According to HSE06, a Si dangling bond (backed by three Si, a model of the Pb1 centre) near the interface of SiO2 on (001) silicon (model 2) (1.1 Å into the Si from interface 2, total charge -1, reaction: Si-H → H in one of that atom's back bonds) (remark: one path at one site in one model; the bonds that change differ from those named; this method missed its lab check) has an energy of the final state relative to the neutral passivated site alone and an electron at the conduction edge of Si of 1.80 eV.